DFT results

Calculations on the (11-20) surface of BaBi2O6 (P-31m) (8.4 Å film) with r2SCAN+D4 yield an ionization potential of 7.21 eV.

With SOGGA, we obtain for a (100)-oriented LaFe2PN surface (Cmcm, orthorhombic) (3.7 Å thick film) a density of states within about 0.2 eV of the Fermi level of 0.832 states/eV per atom.

With r2SCAN, we obtain for the Ba_{Sr} defect in intermetallic SrCuBi (P4/nmm, tetragonal) (dopant: Ba, 25%) a density of states within about 0.4 eV of the Fermi level of 0.093 states/eV per atom.

Calculations on the (11-20) facet of indium aluminum phosphide In2Al3P5 (R3m, rhombohedral) (4.0 Å thick film) with PBEsol+D3(BJ) (remark: doubtful: it includes the strain energy of another functional's geometry) yield a surface energy of 0.92 J/m2.